Simulation summary

Compound	Case	Method	Remark	Relative energy of the parent bulk polymorph, referenced to bulk monoclinic P21/c [meV per cation]
free-standing (110) slab of tetragonal (P42/nmc) Hf0.5Zr0.5O2 with 6 cation layers	indices based on a 3.6 × 3.6 × 5.2 Å unit cell, layered Hf/Zr ordering, 2 adsorbed NH3 per face, 26 Å² surface cell	r2SCAN on r2SCAN+rVV10 geometries	not checked against measurements	114.1
free-standing (112) slab of tetragonal (P42/nmc) ZrO2 with 8 cation layers	indexed in a 3.6 × 3.6 × 5.2 Å basis, double-sided H2O adsorption, 5 per side per 37 Å² cell	LDA on r2SCAN+rVV10 geometries	not checked against measurements	54.7
a free-standing (011) film of 4 cation layers cut from polar orthorhombic (Pca21) HfO2	polar axis c, bare	HSE06 on r2SCAN+rVV10 geometries	not checked against measurements	72.4